Calculated properties

* transition state for gas-phase ligand exchange between SiCl(CH3)3 and BH3 to give SiHCl(CH3)2 and BH2CH3, reaction path with spin multiplicity 1: ωB97X-D3(BJ) d(Si–C) of the breaking bond 2.39 Å, Mayer bond index of the breaking Si···C bond 0.32, d(B–H) of the breaking bond 1.25 Å, Mayer bond index of the breaking B···H bond 0.47, forming Si–H bond length 1.66 Å, Mayer bond order of the developing silicon–hydrogen bond 0.45
* amorphous Ga2O3, O atom (neighbours Ga at 1.81 Å (which has 4 O), Ga at 1.81 Å (4 O); 2.89 Å from the defect) at an O vacancy (charge 0; the missing O was bonded to 3 Ga; nearest metals Ga at 1.4 Å, Ga at 1.5 Å, Ga at 2.3 Å, Ga at 3.2 Å and Ga at 3.6 Å), smeared by 1 eV, energy axis anchored to the peak position measured for ZnO: r²SCAN with a full core hole (remark: not checked against measurements; a learned potential made the glass) O K-edge XAS peak cross-section (1st of 4 peaks) 1.15 Mb, O K-edge absorption cross section at the 2nd of 4 peaks 0.98 Mb, O K-edge XANES peak cross-section (peak 3 of 4) 0.35 Mb, O K-edge NEXAFS peak height (absolute cross section, 4th of 4 peaks) 0.45 Mb
* reaction Si(SiH3)2(OH)-SiH3 + H2O (Si-Si cleavage, aqueous, Si cluster model), no further explicit waters, etchant at 1 mol/L, direct path with no adduct: ωB97M-V/SMD//B3LYP-D4 (remark: this method missed its lab check; a structure keeps a stray imaginary mode) ΔGRC relative to isolated reactants (T = 25 °C) 7.8 kJ/mol
* aqueous equilibrium [Cr(H2O)6]³⁺ + C2H4O7P2⁴⁻ ⇌ [Cr(C2H4O7P2)(H2O)4]⁻ + 2 H2O, ligand, in any protonation state: 1-hydroxyethane-1,1-diphosphonate: ωB97M-V/SMD//B3LYP-D4 with 12 explicit outer waters (remark: this method missed its lab check; the method's mean absolute error on like measurements is 1.8 log units) log10 of the complex formation constant at 25 °C 20.3, standard-state reaction Gibbs free energy (25 °C) -116.1 kJ/mol
* H2(a) → 2 H(a) on PtSi(011) (Si termination, b < a < c): r²SCAN+rVV10//rev-vdW-DF2 (remark: not checked against measurements) reaction energy at infinite separation of the adsorbed species -1.59 eV
* gas-phase dissociation PH2(SMe)⁺ → PH2⁺ + SMe: ωB97M-V//ωB97X-D3(BJ) (remark: not checked against measurements) 0 K dissociation energy 3.83 eV
* α-cristobalite SiO2(101) with 4.9 single silanols per nm², N atom (in C8H22HfN3; bonded to 2 C and Hf; one of 2 alike) of the adsorbed product of the step O-Hf(NEt2)3* + NH3 → O-Hf(NH2)(NEt2)2* + HNEt2 (earlier: Hf(NEt2)4 binds at O-H and loses NEt2 as HNEt2), coverage 0.61 per nm²: r²SCAN+rVV10 (remark: the product may have lower forms) distance from N to its nearest bonded C neighbour 1.45 Å, maximum bond distance r_max(N–C) 1.47 Å, length of the N–Hf bond 2.01 Å, z − z(top heavy atom of the adsorbate-free surface) 2.6 Å
* gas-phase reaction HfCpCl3 + SiF(OSiH3)3 → HfCpCl2F + SiCl(OSiH3)3, second reactant: a molecular model of a fluoride; surface modeled: silica: ωB97M-V//ωB97X-D3(BJ) (remark: another of the model's groups binds in the highest saddle, which may lie too low) quantum tunnelling correction factor at 100 °C from the Eckart model for the highest transition state 1, quantum tunnelling correction factor at 200 °C from the Eckart model for the highest transition state 1, quantum tunnelling correction factor at 300 °C from the Eckart model for the highest transition state 1, quantum tunnelling correction factor at 400 °C from the Eckart model for the highest transition state 1
* gas-phase electron-impact dissociative ionization MgClI + e⁻ → I⁺ + MgCl + 2e⁻: r²SCAN-D4//ωB97X-D3(BJ) (remark: not checked against measurements) thermochemical onset at 0 K 13.73 eV
* the gas-phase dissociation SiMe3Et → SiMe2Et + CH3: CCSD(T)//ωB97X-D3(BJ) (remark: not checked against measurements) D_0 3.93 eV
* N(CH3)3 adsorbed on Ir(111): detailed balance with unit sticking on optB88-vdW//rev-vdW-DF2 (remark: the same calculation in rev-vdW-DF2 missed its lab check on binding energies) log10 k_des (s⁻¹) at 200 °C 2.7, log10 k_des (s⁻¹) at 300 °C 5.2, log10 k_des (s⁻¹) at 400 °C 6.9
* interstitial N at the metastable form of the coincidence interface of Al-terminated θ-CuAl2(001) with N-terminated WC-type TaN(0001), ground-state solute site, one solute per 1.08 nm² of interface, lattice-matched at 3:15 surface cells with a 15° twist, TaN strained by 0.1% and -3.7%: r2SCAN (remark: an idealized interface, with no sites tried inside the TaN; the clean interface may be only metastable; a lower structure may exist) solute-to-nearest-Al distance for the N solute 1.79 Å, Voronoi cell volume of the N solute 10.0 Å^3
* bare WC(0001), ending in W, reaction aniline → NHPh* + H* (by N-H scission), 10 Pa gas pressure, 0.88 nm² cell: transition-state theory on optB88-vdW//r²SCAN+rVV10 (remark: r2SCAN+rVV10 missed its lab check on sticking probabilities; assumes that the H is carried off) log10(r_net / s⁻¹) per site at 150 °C, competing reactions neglected 4.1, log10(r_net / s⁻¹) per site at 250 °C, competing reactions neglected 4.4, log10(r_net / s⁻¹) per site at 350 °C, competing reactions neglected 4.3, log10(r_net / s⁻¹) per site at 450 °C, competing reactions neglected 4.3
* gas-phase dissociative electron attachment e⁻ + ZrCpCl → ZrCp + Cl⁻: PBE0-D3(BJ)//ωB97X-D3(BJ) (remark: not checked against measurements; a ground state's spin is unsure) thermochemical onset at 0 K 1.95 eV
* V_O in a-In-Ga-Zn-O (In:Ga:Zn = 3:2:1), sample #6, 174 atoms: HISS + transition-state theory with r²SCAN prefactors (remark: a learned potential made the glass; not checked against measurements; the highest saddle's energy is only estimated) log10 of the defect diffusion coefficient in cm²/s for charge state +2 at 100 °C -21.6, log10 of the defect diffusion coefficient in cm²/s for charge state +2 at 200 °C -17.1, log10 of the defect diffusion coefficient in cm²/s for charge state +2 at 300 °C -14.1, log10 of the defect diffusion coefficient in cm²/s for charge state +2 at 400 °C -12.0
* wurtzite GaN with 50% Sc on the cation sublattice, (0001) film, -1% biaxial strain, Ga24Sc24N48 SQS cell, homogeneous polarization switching via the h-BN-like structure: HSE06 on r²SCAN+rVV10 geometries (remark: not checked against measurements) polarization reversal barrier 238.8 meV per formula unit
* m-zirconia, Si-C pair (Si_Zr–C_O), charge +2, on the O site with 3 Zr at 2.05 to 2.16 Å, atom: C with 2 O at 1.43 to 1.47 Å, 1 Si at 1.85 Å and 1 Zr at 2.44 Å, part of the defect: PBEsol ΔSCF on r²SCAN geometries (remark: such values missed their lab check; less sure, as charge may have moved towards the hole) ΔEB(C 1s) relative to C_i (q = +4) -5.82 eV
* gas-phase reaction ZrI2 → ZrI + I: a collision-limit estimate on CCSD(T)//PBE0-D3(BJ) (remark: not checked against measurements; a ground state's spin is unsure; spin-orbit coupling is treated only roughly) upper-bound log10 k(p→∞) at 200 °C, with k in s⁻¹ -27.5, upper-bound log10 k(p→∞) at 300 °C, with k in s⁻¹ -19.9, upper-bound log10 k(p→∞) at 400 °C, with k in s⁻¹ -14.7
* periclase (magnesium oxide), Na atom occupying a Mg lattice site (Na_Mg): r2SCAN minimum Na–O interatomic distance in charge state 0 2.17 Å, Δr(Na) from the lattice site, q = 0 0.04 Å
* the reaction AlH3Br* → AlH3* + Br* on Al-terminated γ-TiAl(110): harmonic transition-state theory on RPBE//rev-vdW-DF2 log10 of the reverse rate coefficient in s⁻¹ per surface site at 300 °C, for unit coverages of the reacting species 11.7
* pristine TiN(100), reaction [C5H7O2]* + Mo(MeCp)(CO)2(NO) → [C5H7O2]Mo(MeCp)(CO)(NO)* + CO (Mo(MeCp)(CO)2(NO) = dicarbonyl(methylcyclopentadienyl)(nitrosyl)molybdenum) at a full inhibitor layer of acetylacetone (enol) (bound by Hacac → C5H7O2* + ½ H2; 3.4 per nm²), 10 Pa gas pressure, 1.78 nm² cell: transition-state theory on rev-vdW-DF2//r²SCAN+rVV10 (remark: not checked against measurements; from a constrained structure, not a true saddle; its electronic state is in doubt; the final products' energy is unknown; with estimated vibrations) log10(r_net / s⁻¹) per site at 150 °C, competing reactions neglected -47.2, log10(r_net / s⁻¹) per site at 250 °C, competing reactions neglected -38.9, log10(r_net / s⁻¹) per site at 350 °C, competing reactions neglected -33.2
* LaPdGa6 (P4/mmm, tetragonal), geometry optimized at the r²SCAN level: PBEsol + Boltzmann transport with a constant relaxation time (remark: the same calculation in r2SCAN missed its lab check on Hall coefficients for a constant mean free path; so anisotropic that a polycrystal's value can lie far from the mean) ordinary RH (B ∥ a, B → 0, 295 K) 4.68 ×10⁻¹⁰ m³/C, weak-field ordinary Hall constant at 295 K for a c-axis field (positive if hole-like) 0.045 ×10⁻¹⁰ m³/C, direction-averaged ordinary low-field Hall coefficient RH at 295 K (negative for electrons) 3.13 ×10⁻¹⁰ m³/C
* dissociation of adsorbed Si2Cl6 into 2 adsorbed SiCl3 on the Si-terminated NiSi2(111) surface: rev-vdW-DF2 (remark: this method missed its lab check; a lower path, on which other bonds change too, may exist; only an estimate, as no saddle converged) transition-state energy relative to the adsorbed reactant 1.03 eV, apparent activation barrier, referenced to the gas-phase reactant 0.54 eV
* regular Zn-O bonding site near the all-amorphous interface of Al2O3 on In3GaZn2O8, 0.6 Å into the amorphous In3GaZn2O8 from interface 2, total charge 0, reaction: Zn-O + H2 → Zn-H + H-O: r²SCAN+rVV10 (remark: one path at one site in one model; may include a change elsewhere in the stack; the reactants have a lower arrangement; not checked against measurements) energy of the initial state with respect to the neutral site plus free H2 1.54 eV
* Co_S defect in a free-standing 2H-WS2 monolayer: rev-vdW-DF2 (remark: a lower bound, as the guest's own compounds aren't counted; not checked against measurements) formation energy E_f of the neutral defect in the W-rich limit, relative to hcp Co 2.98 eV, formation energy E_f of the neutral defect in the S-rich limit, relative to hcp Co 4.23 eV
* single Bi atom on suspended single-layer 1T-HfSe2 with one V_Se in the top face: HSE06+rVV10 on r²SCAN+rVV10 geometries (remark: not checked against measurements; may not be converged) through-layer migration barrier for an atom landing on the upper face, relative to its landing site 4.26 eV, through-layer migration barrier for an atom landing on the lower face, relative to its landing site 1.54 eV
* reaction in water in which HO2⁻ oxidizes the Ge–Si bond of Ge(OSiH3)2(SiH3)-SiH3 (a molecular model of SiGe underneath its native oxide), 3 extra explicit H2O, [etchant] = 1 M, multistep oxidation pathway: ωB97M-V/SMD//B3LYP-D4 (remark: this method missed its lab check; no saddle was found, so a constrained structure stands in for it) G_rel(TS2) at 25 °C (Ge–Si bond rupture, isolated reactants = 0) -14.8 kJ/mol
* amorphous Si2N2O with 1.7 NH2, 3.4 OH and 3.4 NH per nm², reaction N-H* + SiHCl3 → N-SiHCl2* + HCl, 1.18 nm² cell: rev-vdW-DF2//r²SCAN+rVV10 (remark: not checked against measurements; its edge-sharing tetrahedra may be unusually reactive; one patch of a glass that a learned potential made; the product isn't quite the equation's; the slab has a lower form) reaction energy including product desorption, relative to the separated reactants 0.00 eV
* three-layer MoSe2/WSe2/MoSe2 van der Waals heterostructure in the AbA CaC AcA configuration (listed from the bottom up), atomic planes listed from the bottom, A/B/C for anions, layers strained to share one in-plane unit cell: rev-vdW-DF2 (remark: not checked against measurements) out-of-plane distance between the interfacial atomic planes of layers 1 and 2 from the bottom 3.168 Å, out-of-plane distance between the interfacial atomic planes of layers 2 and 3 from the bottom 3.170 Å
* gaseous NBr, name: nitrogen monobromide: ωB97M-V//ωB97X-D3(BJ) (remark: spin-contaminated) Br 4p contribution to the hole orbital after ionisation without geometry relaxation 53 %, N 2p contribution to the hole orbital after ionisation without geometry relaxation 46 %, RMS radius of the vertically ionized orbital 1.4 Å
* wurtzite gallium nitride (P63mc, hexagonal), vacancy-F pair (V_Ga–F_N), charge +1, spin 1, about Cs symmetry, nucleus: F with 3 Ga at 2.08 to 2.11 Å, part of the defect, 3.6 Å from the atom with the most spin: HSE06 (remark: the ground state is unsure) N↑ − N↓ in the atom's Voronoi cell 0.000 electrons, net p-electron spin within the atom's projector augmented-wave sphere 0.001 electrons
* the gas-phase ion-pair formation e⁻ + TiF4(NHMe2) → TiF3(NHMe2)⁺ + F⁻ + e⁻: ωB97M-V//ωB97X-D3(BJ) (remark: not checked against measurements) thermochemical onset at 0 K 8.89 eV